First-principles data

Calculations on Cl on O's site in Sr2Zr3O8 [C2/m] (site 4i at 0.4 0 0.55) with r2SCAN with HSE06 band edges (remark: further charges may be stable) yield a transition level above valence band (+1/0) of 4.71 eV and a transition level below conduction band (+1/0) of 0.79 eV.

Calculations on the sulfur-copper pair (S_O–Cu_i) in α-quartz SiO2 with HSE06 yield a binding energy (positive if they attract) (Fermi level at mid-gap) of 0.51 eV and a binding energy (positive if they attract) (between neutral defects) of 0.62 eV.

With PBE0, we obtain for the silicon-vacancy pair (Si_Hf–V_O) in hafnon (HfSiO4) a binding energy (positive if they attract) (Si_Hf(0) + v_O(+2) → Si_Hf–v_O(+2)) of 1.31 eV, a binding energy (positive if they attract) (Si_Hf(0) + v_O(0) → Si_Hf–v_O(0)) of 0.43 eV, a binding energy (positive if they attract) (Si_Hf(-1) + v_O(0) → Si_Hf–v_O(-1)) of 0.79 eV and a binding energy (positive if they attract) (Si_Hf(-2) + v_O(0) → Si_Hf–v_O(-2)) of 0.99 eV.

Calculations on Li vacancy in Li2GeO3 [Cmc21] (in the growth that favours it most) with r2SCAN with HSE06 band edges (remark: further charges may be stable) yield a formation energy with Fermi level in mid gap of 1.45 eV.